Relaxed structures from a DFT study of C on N's site next to Ga on Al's site in AlN (P63mc)

They can include metastable forms, forms that only their symmetry keeps from distorting, and reference structures, such as a clean host or a free molecule. Many lattices were held, and may come from another functional. Learned potentials proposed many of the starting structures, and made any amorphous part.

A supercell with the defect (35 Al, 1 C, 1 Ga and 35 N atoms, charge -1), relaxed in r2SCAN:
72
Lattice="-7.7678 -2.6908 -4.9789 7.7678 2.6908 -4.9789 4.6607 -8.0725 4.9789" pbc="T T T"
N 1.549 -0.889 -8.055
N -1.559 -0.902 -8.05
Al 0.002 -1.798 -7.463
N 1.588 -4.478 -5.567
N 4.66 -4.491 -5.57
N -3.134 -1.775 -5.565
N 0.02 -1.771 -5.566
N 3.104 -1.799 -5.57
N 4.663 0.901 -5.57
C -1.554 -4.486 -5.484
Al 1.542 -6.27 -4.983
Al 4.653 -6.276 -4.973
Al -3.126 -3.582 -4.957
Al 0.018 -3.58 -4.957
Al 3.121 -3.586 -4.972
Al -1.558 -0.918 -4.983
Al 1.562 -0.894 -4.973
Al 4.667 -0.9 -5.004
Al 6.207 1.794 -4.971
N -4.648 -6.278 -3.082
N 1.555 -6.278 -3.079
N 4.654 -6.289 -3.075
N 7.764 -6.278 -3.076
N 3.12 -3.586 -3.072
N 6.216 -3.648 -3.128
N -1.559 -0.9 -3.08
N 1.55 -0.89 -3.075
N 4.609 -0.87 -3.129
N 7.823 -0.866 -3.129
N -1.551 -6.317 -3.044
N -3.138 -3.572 -3.044
N 0.036 -3.57 -3.042
Al -1.552 -4.486 -2.554
Al -3.108 -7.185 -2.484
Al 0.006 -7.181 -2.482
Al 3.102 -7.182 -2.483
Al 6.214 -7.175 -2.485
Al -4.67 -4.486 -2.485
Al 1.568 -4.484 -2.48
Al 4.671 -4.49 -2.483
Al 7.762 -4.485 -2.483
Al -3.115 -1.79 -2.483
Al 0.001 -1.786 -2.483
Al 3.107 -1.788 -2.484
Al 9.326 -1.785 -2.488
Al 4.652 0.887 -2.483
Ga 6.216 -1.794 -2.426
N -1.562 -9.859 -0.585
N 0.011 -7.173 -0.591
N 3.103 -7.19 -0.585
N 6.22 -7.176 -0.585
N -1.549 -4.484 -0.624
N 1.568 -4.492 -0.589
N 4.653 -4.522 -0.587
N 7.78 -4.514 -0.587
N 10.87 -4.485 -0.584
N -0.012 -1.779 -0.591
N 3.07 -1.788 -0.587
Al -0.008 -8.959 0.006
Al -1.549 -6.274 -0.025
Al 1.558 -6.279 0.007
Al 4.656 -6.296 0.003
Al 7.774 -6.286 0.006
Al 0.003 -3.587 -0.027
Al 3.121 -3.583 -0.003
Al 6.215 -3.609 0.022
Al 1.539 -0.893 0.005
N 1.554 -6.278 1.907
N 4.654 -6.29 1.904
N 7.765 -6.279 1.904
Al 3.101 -7.182 2.495
Al 6.214 -7.174 2.495

A supercell with the defect (35 Al, 1 C, 1 Ga and 35 N atoms, charge -1), relaxed in HSE06:
72
Lattice="-7.7678 -2.6908 -4.9789 7.7678 2.6908 -4.9789 4.6607 -8.0725 4.9789" pbc="T T T"
N 1.549 -0.889 -8.055
N -1.559 -0.902 -8.049
Al 0.002 -1.799 -7.463
N 1.588 -4.478 -5.567
N 4.66 -4.491 -5.569
N -3.135 -1.774 -5.565
N 0.02 -1.771 -5.565
N 3.104 -1.799 -5.569
N 4.663 0.902 -5.569
C -1.554 -4.486 -5.488
Al 1.541 -6.27 -4.984
Al 4.653 -6.276 -4.973
Al -3.126 -3.582 -4.957
Al 0.017 -3.58 -4.957
Al 3.121 -3.586 -4.972
Al -1.558 -0.919 -4.983
Al 1.561 -0.894 -4.973
Al 4.667 -0.9 -5.005
Al 6.207 1.795 -4.971
N -4.648 -6.278 -3.082
N 1.556 -6.278 -3.079
N 4.654 -6.289 -3.075
N 7.764 -6.278 -3.076
N 3.121 -3.586 -3.071
N 6.216 -3.646 -3.127
N -1.559 -0.9 -3.079
N 1.55 -0.889 -3.075
N 4.612 -0.871 -3.128
N 7.82 -0.868 -3.129
N -1.551 -6.317 -3.043
N -3.138 -3.571 -3.043
N 0.036 -3.57 -3.041
Al -1.552 -4.486 -2.555
Al -3.108 -7.185 -2.484
Al 0.006 -7.181 -2.482
Al 3.102 -7.182 -2.483
Al 6.214 -7.175 -2.485
Al -4.67 -4.486 -2.485
Al 1.569 -4.484 -2.48
Al 4.671 -4.49 -2.484
Al 7.761 -4.485 -2.484
Al -3.115 -1.79 -2.483
Al 0.001 -1.786 -2.483
Al 3.108 -1.788 -2.485
Al 9.326 -1.785 -2.489
Al 4.652 0.887 -2.483
Ga 6.216 -1.794 -2.431
N -1.562 -9.859 -0.584
N 0.011 -7.173 -0.59
N 3.103 -7.19 -0.584
N 6.22 -7.176 -0.585
N -1.549 -4.484 -0.624
N 1.568 -4.493 -0.589
N 4.653 -4.522 -0.586
N 7.78 -4.515 -0.587
N 10.87 -4.485 -0.584
N -0.012 -1.779 -0.59
N 3.07 -1.788 -0.587
Al -0.008 -8.959 0.006
Al -1.549 -6.274 -0.026
Al 1.558 -6.28 0.007
Al 4.656 -6.296 0.003
Al 7.774 -6.286 0.006
Al 0.004 -3.587 -0.028
Al 3.122 -3.583 -0.004
Al 6.215 -3.608 0.022
Al 1.539 -0.893 0.005
N 1.554 -6.278 1.908
N 4.654 -6.29 1.905
N 7.765 -6.279 1.904
Al 3.101 -7.182 2.495
Al 6.214 -7.174 2.495

A supercell with the defect (35 Al, 1 C, 1 Ga and 35 N atoms, charge -1), relaxed in PBEsol:
72
Lattice="-7.7678 -2.6908 -4.9789 7.7678 2.6908 -4.9789 4.6607 -8.0725 4.9789" pbc="T T T"
N 1.547 -0.89 -8.054
N -1.559 -0.902 -8.048
Al 0 -1.8 -7.463
N 1.588 -4.477 -5.568
N 4.661 -4.491 -5.569
N -3.135 -1.775 -5.565
N 0.021 -1.772 -5.565
N 3.104 -1.799 -5.569
N 4.664 0.901 -5.569
C -1.554 -4.486 -5.489
Al 1.541 -6.269 -4.984
Al 4.653 -6.276 -4.972
Al -3.128 -3.581 -4.957
Al 0.019 -3.579 -4.958
Al 3.122 -3.586 -4.972
Al -1.558 -0.92 -4.983
Al 1.563 -0.893 -4.973
Al 4.67 -0.901 -5.007
Al 6.207 1.795 -4.97
N -4.65 -6.278 -3.082
N 1.556 -6.278 -3.079
N 4.654 -6.288 -3.074
N 7.763 -6.277 -3.075
N 3.121 -3.586 -3.07
N 6.216 -3.639 -3.127
N -1.558 -0.901 -3.079
N 1.552 -0.89 -3.074
N 4.618 -0.875 -3.128
N 7.815 -0.871 -3.129
N -1.551 -6.318 -3.044
N -3.139 -3.571 -3.044
N 0.037 -3.569 -3.042
Al -1.552 -4.486 -2.56
Al -3.11 -7.186 -2.484
Al 0.007 -7.182 -2.482
Al 3.102 -7.182 -2.483
Al 6.213 -7.175 -2.484
Al -4.671 -4.487 -2.485
Al 1.569 -4.484 -2.48
Al 4.672 -4.488 -2.483
Al 7.761 -4.483 -2.483
Al -3.115 -1.789 -2.483
Al 0.001 -1.785 -2.483
Al 3.11 -1.788 -2.485
Al 9.324 -1.785 -2.489
Al 4.654 0.885 -2.483
Ga 6.216 -1.794 -2.428
N -1.563 -9.859 -0.583
N 0.012 -7.172 -0.59
N 3.102 -7.191 -0.583
N 6.22 -7.176 -0.584
N -1.549 -4.484 -0.63
N 1.569 -4.492 -0.587
N 4.654 -4.523 -0.586
N 7.78 -4.515 -0.586
N 10.87 -4.485 -0.583
N -0.013 -1.779 -0.59
N 3.07 -1.787 -0.586
Al -0.009 -8.958 0.006
Al -1.549 -6.272 -0.028
Al 1.558 -6.28 0.008
Al 4.656 -6.297 0.004
Al 7.774 -6.287 0.007
Al 0.002 -3.588 -0.03
Al 3.122 -3.583 -0.004
Al 6.215 -3.61 0.022
Al 1.538 -0.893 0.006
N 1.554 -6.278 1.909
N 4.654 -6.291 1.905
N 7.766 -6.281 1.905
Al 3.101 -7.182 2.495
Al 6.214 -7.174 2.495

A supercell with the defect (35 Al, 1 C, 1 Ga and 35 N atoms, charge -1), relaxed in RPBE:
72
Lattice="-7.7678 -2.6908 -4.9789 7.7678 2.6908 -4.9789 4.6607 -8.0725 4.9789" pbc="T T T"
N 1.548 -0.888 -8.054
N -1.559 -0.903 -8.048
Al 0.002 -1.799 -7.463
N 1.588 -4.477 -5.568
N 4.66 -4.491 -5.569
N -3.135 -1.776 -5.565
N 0.02 -1.772 -5.565
N 3.103 -1.799 -5.569
N 4.663 0.902 -5.569
C -1.554 -4.486 -5.478
Al 1.54 -6.269 -4.985
Al 4.652 -6.276 -4.973
Al -3.128 -3.581 -4.956
Al 0.019 -3.579 -4.956
Al 3.122 -3.586 -4.972
Al -1.558 -0.921 -4.984
Al 1.562 -0.893 -4.973
Al 4.669 -0.901 -5.009
Al 6.206 1.795 -4.97
N -4.648 -6.278 -3.082
N 1.556 -6.278 -3.08
N 4.653 -6.29 -3.074
N 7.764 -6.278 -3.075
N 3.121 -3.586 -3.07
N 6.216 -3.648 -3.13
N -1.559 -0.901 -3.08
N 1.55 -0.889 -3.075
N 4.61 -0.87 -3.131
N 7.823 -0.866 -3.131
N -1.551 -6.318 -3.042
N -3.139 -3.571 -3.042
N 0.037 -3.569 -3.04
Al -1.552 -4.486 -2.562
Al -3.109 -7.186 -2.484
Al 0.007 -7.182 -2.482
Al 3.102 -7.182 -2.483
Al 6.214 -7.174 -2.485
Al -4.672 -4.487 -2.485
Al 1.57 -4.485 -2.48
Al 4.671 -4.491 -2.484
Al 7.762 -4.485 -2.484
Al -3.115 -1.789 -2.483
Al 0.001 -1.785 -2.483
Al 3.107 -1.788 -2.485
Al 9.326 -1.785 -2.489
Al 4.652 0.886 -2.483
Ga 6.216 -1.794 -2.423
N -1.563 -9.859 -0.583
N 0.013 -7.172 -0.59
N 3.103 -7.191 -0.583
N 6.22 -7.176 -0.584
N -1.549 -4.484 -0.63
N 1.57 -4.493 -0.588
N 4.654 -4.522 -0.586
N 7.779 -4.514 -0.586
N 10.869 -4.485 -0.583
N -0.013 -1.778 -0.59
N 3.07 -1.787 -0.586
Al -0.009 -8.958 0.006
Al -1.549 -6.272 -0.03
Al 1.559 -6.28 0.008
Al 4.656 -6.297 0.003
Al 7.774 -6.287 0.007
Al 0.003 -3.587 -0.032
Al 3.123 -3.582 -0.005
Al 6.215 -3.61 0.023
Al 1.538 -0.892 0.005
N 1.554 -6.278 1.909
N 4.654 -6.291 1.905
N 7.765 -6.279 1.905
Al 3.101 -7.183 2.495
Al 6.214 -7.174 2.495
